Sc$_2$TaRu$_3$ (Cmmm) / r²SCAN / Bader partial charge averaged over Sc sites 1.52 e / Bader partial charge averaged over Ta sites 1.22 e / Bader partial charge averaged over Ru sites -1.42 e